First-principles data

We ran r2SCAN+rVV10 on the band of the O-H stretch of hydrogen-bonded OH bonded to Hf and Si (one mode per cell) at the reacting site before the step O-HfCl3* + H2O2 → O-HfCl2(OOH)* + HCl (earlier: HfCl4 binds at O-H and loses Cl as HCl) on Q³ α-cristobalite SiO₂(101) surface (4.9 SiOH nm⁻²) (cell area 1.6 nm²) (remark: such values missed their lab check in r2SCAN+rVV10; rough for a hydrogen-bonded group) and found that its anharmonic wavenumber (Morse estimate) is 3326 cm-1. When the band of the O-H stretch of hydrogen-bonded OH bonded to two Zn (one mode per cell) at the reacting site after the step O-H* + WF6 → O-WF5* + HF on amorphous InGaZnO₄ slab bearing 6.9 OH per square nanometer of surface (cell area 1.2 nm²) is calculated with r2SCAN+rVV10 (remark: such values missed their lab check in r2SCAN+rVV10; one small patch, and a learned potential made the glass; the product may have lower forms; rough for a hydrogen-bonded group), the anharmonic wavenumber (Morse estimate) is 3499 cm-1. We ran r2SCAN+rVV10 on the band of the N-H stretch of weakly hydrogen-bonded NH bonded to two Si (mixed with the antisymmetric N-H stretch of weakly hydrogen-bonded NH2 bonded to Hf and Si; one mode per cell) at the reacting site after the step N-H* + Hf(NMe2)4 → N-Hf(NMe2)3* + HNMe2 on β-Si₃N₄(0001) functionalized with NH₂ at 6.0/nm² and NH at 6.0/nm² (cell area 1.5 nm²) (remark: such values missed their lab check in r2SCAN+rVV10; the product may have lower forms; rough for a hydrogen-bonded group) and found that its anharmonic wavenumber (Morse estimate) is 3358 cm-1.